Computed values

[transition-state theory on rev-vdW-DF2//r2SCAN+rVV10 (no better than guessing on published processes)] bare Mo(110) versus amorphous TiO2 with 4.1 OH per nm², initial uptake of bis(tert-butylimido)bis(dimethylamido)molybdenum with no inhibitor, precursor at 10 Pa (remark: this method missed its lab check on sticking probabilities; first steps on ideal surfaces, not a film's selectivity; one patch of a glass that a learned potential made; the limits are for a further step that takes 1 s or no time; this approach missed its lab check on selectivity; uptake on Mo(110) may be too high): lower limit of log10 of the uptake-rate ratio Mo(110)/TiO₂ at 350 °C = 0.5, maximum log10 ratio of uptake rates, Mo(110) over TiO₂, at 350 °C (upper bound) = 2.1